DFT results

Crystal  Symmetry  System  Functional  Density of states within about 0.4 eV of the Fermi energy [states/eV per atom]
E-phase TiNiSi  -  -  HSE06  0.222
VWC₂  Imm2, #44  -  SCAN  0.642
LaCuO₃  R-3c, #167  -  PBEsol  0.270
NiPdAl  P4/nbm  2 + 2 superlattice  r²SCAN  0.533